Formula  Space group  Case  Method  Volume [Å³/atom]
Cd5STe4  R3m  -1.6% uniaxial strain along [1-100]  CHGNet 0.3.0 (machine-learned potential)  34
AlB3Sb2As2  Cm  -  PET-OMat-S (machine-learned potential)  19
HfTi2C3  P3m1  -  PBEsol  14
In4BiSb3  I4mm  at a pressure of 1 GPa  MACE-MPA-0 (machine-learned potential)  30